Calculated properties

PET-OMAD-S (machine-learned potential) run on In₂Ga₂Se₃S, two-dimensional (2D) nanosheet finished: alloy formation energy referenced to the corresponding InGaS₂ and InGaSe₂ sheets = 9.518 meV atom⁻¹
PET-OMAD-S (machine-learned potential) run on In₂Ga₂SeS₃, two-dimensional (2D) nanosheet finished: alloy formation energy referenced to the corresponding InGaS₂ and InGaSe₂ sheets = 9.560 meV atom⁻¹